DFT results

formula & space group & case & functional & remark & result \\
\hline
fluorinated m-HfO2(-111) slab with 18.3 F atoms per nm² of surface & - & F atom (bonded to B, and to Hf of the surface) of intact adsorbed BF3, coverage 0.76 per nm² & r2SCAN on r2SCAN+rVV10 geometries & the surface is metastable, as it has a lower form; a bond of the surface opens & ground-state Bader charge of F -0.81 e; Bader charge on core-ionised F, counting the hole's positive charge -0.03 e; ΔN_Bader of the adsorbate (core-hole state minus ground state, overestimates charge transfer) 0.15 \\
borophosphosilicate glass with three B and two P to 14 Si (modelled as Si28B6P4O75) & - & reaction B-O + CH3OH → B-OCH3 + H-O of one molecule with one B-O bond, at one 1.37 Å bond picked for a low transition state, with the attacked B bonded to 3 O, and the leaving O to 1 B and 1 Si at an angle of 125° to the bond & r2SCAN+rVV10 & not checked against measurements; the glass is a bond-switching model & pre-reaction complex (PRC) formation energy from the free gas molecule and the empty glass host -0.68 eV \\
Te grain-boundary diffusion in the Σ = 11 (113)[1-10] symmetric tilt GB of FCC Rh & - & - & PBEsol & the same calculation in r2SCAN missed its lab check & substitutional Te energy relative to the most stable Te site there 0.00 eV; energy difference between the substitutional Te–vacancy pair on Rh sites and the most stable state of Te there 1.08 eV \\
amorphous SiO2 of low density & - & reaction Si-O + H2 → Si-H + H-O of one molecule with one Si-O bond, at one 1.61 Å bond picked as typical, with the attacked Si bonded to 4 O, and the leaving O to 2 Si at an angle of 146° to the bond & transition-state theory on r2SCAN+rVV10 & not checked against measurements; the glass is a bond-switching model; the attacked bond doesn't fully break; no tunnelling or back reaction & log10 of the frequency factor in s⁻¹ at 25 °C, zero-point term included 10.9; log10 rate coefficient (s⁻¹, molecule already at the bond, 400 °C) -8.7; log10 of the rate in s⁻¹, normalized per bond, at the equilibrium gas loading for 1 bar and 400 °C -13.0; log10 of the frequency factor in s⁻¹ at 400 °C, zero-point term included 10.9; log10 rate coefficient (s⁻¹, molecule already at the bond, 900 °C) -0.4; log10 of the rate in s⁻¹, normalized per bond, at the equilibrium gas loading for 1 bar and 900 °C -4.7 \\
wurtzite ZnO & P63mc & Zn-vacancy-assisted migration of Zn-site Be, path: the lowest for long-range travel, charge -2 & r²SCAN & a rival form or path lies close; not checked against measurements & activation energy for migration under hydrostatic strain, volume change -1.5% 1.762 eV; activation energy for migration under hydrostatic strain, volume change +1.5% 1.551 eV; migration barrier E_m (ε_biaxial = -2%, (001) plane) 1.822 eV; migration barrier E_m (ε_biaxial = +2%, (001) plane) 1.433 eV; diffusion barrier for the most favourable orientation under uniaxial [100] loading, strain -1% 1.684 eV; diffusion barrier for the most favourable orientation under uniaxial [100] loading, strain +1% 1.637 eV \\
aqueous [Au(C5H7O2)(OH)(H2O)2]⁺ & - & square planar, singlet, ligand bound by 1 C; ligand, in any protonation state: acetylacetonate & ωB97M-V/SMD//B3LYP-D4 with no outer waters & - & Au–C(ligand) WBI 0.65; Wiberg bond index (WBI) between Au and the hydroxo ligand 0.53; smallest Au–O(water) Wiberg bond index (WBI) 0.17; max. WBI(Au–OH2) 0.28 \\
NH3* → NH2* + H* on Ru(0001) precovered with 6.9 Cl/nm² & - & 1.02 nm² cell & RPBE//rev-vdW-DF2 & not checked against measurements & reaction energy for separately adsorbed reactants and products 0.94 eV \\
amorphous In-Ga oxide (In:Ga = 2:1) & - & O atom (neighbours Ga at 1.81 Å (which has 4 O), Ga at 2.00 Å (5 O), In at 2.19 Å (6 O)), defect-free, quenched sample 1, 1 eV broadening, energy scale calibrated to ZnO's measured peak & r2SCAN with a full core hole & such values missed their lab check; a learned potential made the glass & onset energy of the oxygen K-edge NEXAFS spectrum at the 0.25 Mb level 532.35 eV; spectral centroid E_c of the oxygen K-edge absorption in the range 528 to 548 eV 538.47 eV; energy of the 1st of 2 peaks in the oxygen K-edge X-ray absorption spectrum 534.5 eV; energy position of oxygen K-edge XANES peak 2 of 2 540.2 eV \\